First-principles data

With DFT (LDA), we obtain for Cd2PbO4 (cadmium lead oxide) (#55) (remark: doubtful: it includes the strain energy of another functional's geometry) a formation energy of -1.30 eV per atom.

Calculations on Zn2Pb5Se3Te4 (#44) with DFT-PBEsol yield a formation energy of -0.33 eV per atom.

Calculations on TiTa2Si2C5 (#156) (P3m1 chemical order, 10% hetero-pairs) with DFT-r2SCAN yield a formation energy of -0.17 eV per atom.

With DFT-r2SCAN, we obtain for HgCa2O2Br2 (#12) a formation energy of -2.17 eV per atom.